Within r²SCAN, Nb3Ir deposited on InGaP2(110) is found to have an interface energy of 0.66 J/m².

Tb deposited on 3C-SiC(110) was studied in r²SCAN, where its interface energy equals 0.48 J/m².

LaNi3 deposited on AlN(10-10) was studied in r²SCAN, where its interface energy equals 1.53 J/m².

Within r²SCAN, IrGa deposited on AlN(0001) is found to have an interface energy of 1.64 J/m².

OsB2 on 6H-SiC(0001) was studied in r²SCAN, where its interface energy equals 1.77 J/m².

Within r²SCAN, Ni2Si deposited on Si(110), with Y segregated at the interface is found to have an interface energy of 0.67 J/m².

YIn deposited on SiGe(110) was studied in r²SCAN, where its interface energy equals -0.27 J/m².

LaRh2 deposited on GaN(10-10) was studied in r²SCAN, where its interface energy equals 0.97 J/m².